[r²SCAN] Al2GeSe in I-42d, no. 122, -2.4% biaxial strain in the (001) plane: mh* (harmonic average over directions) = 0.453 m₀, strain energy = 9.257 meV per atom, mean biaxial stress (tension positive) = -2.643 GPa
[BEEF-vdW] Al3AsSb2 in Cm, no. 8, on the lattice of Ga3AsSb2: density of states N(E) averaged over approximately EF ± 0.2 eV = 0.392 states/eV per atom
[rMS-RPBEl] MnNi4Sc in F-43m, no. 216: volume per atom = 13 Å³ per atom
[EV93] LaNbO4 (lanthanum orthoniobate) in I41/amd, no. 141: electron effective mass m* = 1.39 m₀
[rMS-RPBEl] Ag2Co7Ru3 in P3m1, no. 156: magnetization M = 1.0 μ_B/atom
[GGA-PBEsol] AgAlCuTi in F-43m, no. 216, on the lattice of ScAgCuAl: density of states N(E) averaged over approximately EF ± 0.2 eV = 0.526 states/eV per atom, mean magnitude of the group velocity on the Fermi surface = 4.146 10⁵ m/s, shear modulus (VRH average) = 30.64 GPa, Hill Young's modulus EH = 83.01 GPa, c11 = 107.7 GPa, c12 = 88.75 GPa
[r²SCAN] BaF6NaV in P312, no. 149: volume per atom = 16 Å³ per atom
[TASK] Mn2CoSi3 in Cmmm (remark: not the ground state): magnetization M = 0.9 μ_B/atom
[QSGW] CaO8Sb2Sn in Cmmm, no. 65: theoretical lowest direct band-gap energy E_dir = 3.840 eV
[HLE17] AuLaO2 in Pnnm, no. 58: mh* (harmonic average over directions) = 1.275 m₀
[GGA-PBEsol] MnNi3 in I4/mmm: magnetization M = 1.1 μ_B/atom [experiment: MnNi3 (Cu3Au(L1_2) type, ordered, Pm-3m): saturation moment per atom 1.1 μB (extrapolated to 0 K, highest reported value)]
[mBEEF] Ba2Rh2Zn in Immm (remark: doubtful: it includes the strain energy of another functional's geometry): E − E(R-3m) = 59.82 meV per atom
[LDA] AsC2Mn4Ni in P-6m2, no. 187, +1.6% biaxial strain in the (11-20) plane: density of states N(E) averaged over approximately EF ± 0.2 eV = 0.855 states/eV per atom, spin polarization around the Fermi energy = -0.15 %, largest atomic spin magnetic moment = 1.893 μB
[rSCAN] Co3Pt2 in P-3m1, no. 164: magnetization M = 1.1 μ_B/atom
[r²SCAN] O6Pb2SnZr in Pm, no. 6, +1.5% biaxial strain in the (001) plane, other dimensions held: theoretical lowest direct band-gap energy E_dir = 2.928 eV
[PET-OMAD-S (machine-learned potential)] AlYZn2 in Cmcm, no. 63: shear modulus (VRH average) = 45.30 GPa, Hill Young's modulus EH = 113.5 GPa, νH = 0.253, polycrystalline longitudinal sound velocity = 4.915 km s⁻¹, transverse sound velocity vt of the polycrystalline aggregate = 2.826 km s⁻¹, Debye temperature derived from elastic moduli = 356.2 K
[rev-vdW-DF2] Ta2MnS2Se4 in P3m1, spins alternating (10-10) planes: volume per atom = 20 Å³ per atom
[GGA-PBEsol] Ge2O12Y5 in C2/m, no. 12, -2.4% uniaxial strain along [100]: volume per atom = 12 Å³ per atom
[HSE06@PBE] defect chalcopyrite mercury selenogallate, +2% uniaxial strain along [001]: theoretical energy gap = 1.8 eV [experiment: unstrained HgGa2Se4 (I-4): band gap 1.95 eV (single crystal, photoelectric measurements)]
[r²SCAN] AlGa3O6 in Cmc21, no. 36: volume per atom = 10 Å³ per atom
[GGA-PBEsol] PtGe (platinum monogermanide) in P63/mmc, no. 194: K0 = 170 GPa
[GGA-PBEsol] Au3Bi in I4/mmm, no. 139: formation energy = 0.1 eV atom⁻¹
[mBJ] AgCNO in R3m, no. 160: mh* (harmonic average over directions) = 1.880 m₀
[r²SCAN] Au2Pb in Fd-3m, no. 227, -1.5% biaxial strain in the (001) plane: volumetric mass density = 15.47 g/cm^3, mean distance to the closest neighbouring atom = 2.967 Å, shortest Pb–X distance (X in the first shell) = 3.296 Å, distance from lead to the furthest atom in its first coordination sphere = 3.474 Å, perpendicular strain ε⊥ along the (001) normal = 2.166 %
[GGA-PBEsol] S2Se2Sn5Te in R3m, no. 160, at 1 GPa: volume strain εV = -1.724 %
[r²SCAN] Ni8Pt in I4/mmm, no. 139: formation energy = 0.0 eV atom⁻¹
[PET-OMat-S (machine-learned potential)] Hg2MgMn2Te5 in Imm2, no. 44 (remark: without LO-TO splitting): highest optical phonon frequency at Γ = 255 cm-1
[GGA-PBEsol] Ni2PdPt2Ru in P4/mmm, no. 123, -2% biaxial strain in the (001) plane: density of states N(E) averaged over approximately EF ± 0.2 eV = 1.496 states/eV per atom, spin polarization around the Fermi energy = -34.44 %, largest atomic spin magnetic moment = 0.543 μB, strain energy = 12.06 meV per atom, mean biaxial stress (tension positive) = -7.707 GPa
[r²SCAN] Ir7In in Fm-3m: K0 = 327 GPa
[HSE] AgCu4Sn in C2, no. 5: formation energy = 0.0 eV atom⁻¹
[HSE06+D3] As2Ge3Sb in C2/m, no. 12, +3% biaxial strain in the (001) plane, other dimensions held: theoretical energy gap = 0.6 eV
[SevenNet-l3i5 (machine-learned potential)] Cu2CdPbSeS3 in P1: minimum optical phonon frequency ω_min at the Γ point (imaginary modes negative) = 52.47 cm-1